DFT results

r2SCAN run on chlorine incorporated in place of oxygen in an amorphous In-Ga-O network (In-to-Ga ratio of 3 to 1), on a fourfold-coordinated O site with In neighbors at 2.15, 2.16, 2.17 and 2.21 Å in the defect-free host (remark: a learned potential made the glass; not checked against measurements; one site in one model) finished: energy change on filling the oxygen vacancy from ½Cl2 (charge 0 before and +1 after, Fermi level at the conduction band edge, negative if favourable) = -1.78 eV, energy change on filling the oxygen vacancy from ½Cl2 (charge +2 before and +1 after, Fermi level at the conduction band edge, negative if favourable) = -1.44 eV
PBEsol + non-self-consistent spin-orbit coupling on rescaled r2SCAN geometries run on tetragonal WSi2 (space group I4/mmm, tetragonal), isolated 2.27 nm thick (110) slab, at 300 K, for charge transport in the [1-10] direction in a slab of 10 atomic planes (remark: not checked against measurements) finished: ballistic electrical conductance per unit width with a rigid -0.2 eV shift of the Fermi level = 8.78 G₀/nm, ballistic electrical conductance per unit width with a rigid -0.1 eV shift of the Fermi level = 7.74 G₀/nm, ballistic electrical conductance per unit width with a rigid +0.1 eV shift of the Fermi level = 9.66 G₀/nm, ballistic electrical conductance per unit width with a rigid +0.2 eV shift of the Fermi level = 9.58 G₀/nm
TASK run on orthorhombic Re3B (space group Cmcm, orthorhombic) (remark: not checked against measurements; the lattice has imaginary phonons at 295 K in one or more functionals) finished: a-axis ρ₀λ figure of merit in the constant-mean-free-path approximation = 7.28 ×10⁻¹⁶ Ω m², ρλ along the b axis at constant λ = 16.1 ×10⁻¹⁶ Ω m², ρ₀λ product along c (constant mean free path approximation) = 8.32 ×10⁻¹⁶ Ω m², product of bulk resistivity and electron mean free path, averaged over current directions, with constant mean free path = 9.38 ×10⁻¹⁶ Ω m²
r2SCAN run on wurtzite AlN (space group P63mc, hexagonal), aluminum-site ruthenium (RuAl), total magnetic moment 1 μB for q = +2 and 0 μB for q = +1 (remark: such values missed their lab check) finished: Franck–Condon energy E_FC in final charge state +2, from the ground-state geometry of initial charge state +1 = 0.55 eV, Huang–Rhys factor S for relaxation in charge state +2 from the geometry of charge state +1 = 7.2, effective vibrational quantum ħΩ at charge +2 along the generalized coordinate Q between charge states +2 and +1 = 64 meV, Franck–Condon energy E_FC in final charge state +1, from the ground-state geometry of initial charge state +2 = 0.57 eV, Huang–Rhys factor S for relaxation in charge state +1 from the geometry of charge state +2 = 7.5, effective vibrational quantum ħΩ at charge +1 along the generalized coordinate Q between charge states +2 and +1 = 65 meV
PBE0-D3(BJ) run on gas-phase reaction AlCl2F → AlClF + Cl (remark: not checked against measurements) finished: reaction enthalpy at 298 K = 470.5 kJ/mol, ΔrS at 298 K, 1 bar = 138 J/(mol K)
rev-vdW-DF2 run on reaction TiCpCl3(g) + 4 Al(CH3)3(g) → Al3Ti(s) + AlCl3(g) + 17/5 CpH(g) + 103/10 H2(g) (remark: this method missed its lab check, putting depositions too far uphill) finished: electronic reaction energy ΔE_r = 6.60 eV, reaction free energy ΔG(T = 200 °C, p_i = 1 bar for each gas) = 0.88 eV, reaction free energy ΔG(T = 300 °C, p_i = 1 bar for each gas) = 0.03 eV, reaction free energy ΔG(T = 400 °C, p_i = 1 bar for each gas) = -0.84 eV
rev-vdW-DF2 run on surface-bound Mo(CO) on silicon-terminated Mo3Si(110) finished: nearest-neighbour distance from adsorbate Mo to surface Mo = 2.38 Å, closest Mo(ads)–Si(surf) contact = 2.61 Å, Mo-C bond length of the adsorbed species = 2.03 Å, C-O bond length of the adsorbed species = 1.16 Å
transition-state theory on optB88-vdW//r2SCAN+rVV10 run on bare Cu(111) surface, reaction PhPO3H2 → C6H6O3P* + H* (by C-H scission; PhPO3H2 = phenylphosphonic acid), 10 Pa gas pressure, 0.88 nm² cell (remark: r2SCAN+rVV10 missed its lab check on sticking probabilities; with estimated vibrations) finished: log10 of the rate constant from the adsorbed state in s⁻¹ at 250 °C = -4.5
r2SCAN+rVV10 run on previously adsorbate-free (110) face of rutile-structure TiO2 loaded with 7.8 HF per square nanometer, removal of one surface atom as TiF4(g), lateral cell area of 1.15 nm² (remark: not checked against measurements; a rebuilt layer, which a real surface needn't reach; an upper bound; sensitive to the slab's thickness) finished: ΔE_removal at the most favorable site found, with any ligands drawn from the surface = 2.20 eV
HSE06 on r2SCAN+rVV10 geometries run on polar orthorhombic (Pca21) Hf0.5Zr0.5O2 with Gd on 3.12% of the cation sites and Ta on 3.12% of the cation sites, stress-free, one quasi-random Hf15Zr15GdTaO64 cell, uniform polarization reversal with oxygen crossing the cation planes, through Pbcm (remark: 4f levels left out) finished: calculated energy gap (at the transition state) = 5.32 eV
HISS run on Se vacancy with added 2 F near the interface of amorphous HfO2 on monolayer WSe2, d = 1.6 Å from interface 1 into ML WSe2 (remark: one site in one model; shallow levels aren't counted) finished: q_stable at E_F = E_V(monolayer WSe2) = 0.00 e, q_stable (E_F = E_CBM of monolayer WSe2) = -2 e
HSE06 run on F on O's site in amorphous In-Ga-Zn oxide (In:Ga:Zn = 2:3:1), at an O site originally bonded to Ga at 1.86 Å, Ga at 1.87 Å, In at 2.30 Å (remark: a learned potential made the glass; not checked against measurements; one site in one model) finished: energy change on filling the oxygen vacancy from ½F2 (charge 0 before and +1 after, Fermi level at the conduction band edge, negative if favourable) = -4.46 eV, energy change on filling the oxygen vacancy from ½F2 (charge +2 before and +1 after, Fermi level at the conduction band edge, negative if favourable) = -4.65 eV